DFT results

DFT (r2SCAN) predicts that VNiPt₂ (space group Pmmn) has a shear modulus of 95 GPa and a Young's modulus of 255 GPa.
hybrid DFT (HSE06) gives Nd3Cu2Hf(PO4)(SO4)3(TeO3)4 (space group P1) a volume of 14 Å³/atom.
DFT (r2SCAN) predicts that the (0001) surface plane of Hf₂Zr₂Tl₂C₃ (space group P-3m1) has a surface energy of 0.5 J/m2.
DFT (r2SCAN) gives K₂PdSi₅S₁₂ (space group C2/m) a formation energy of -0.9 eV/atom.